Calculated properties

crystal, functional, Ir-Cl distance (reacting bond in the first reactant) [Å], Ir-Cl Mayer bond order (reacting bond in the first reactant), Hirshfeld charge on the Ir in the first reactant [e], H-O distance (reacting bond in the second reactant) [Å], H-O Mayer bond order (reacting bond in the second reactant)
protonolysis reaction IrCl(CO)3(g) + H2O2(g) → Ir(OOH)(CO)3(g) + HCl(g), ωB97X-D3(BJ), 2.33, 0.75, 0.00, 0.97, 0.98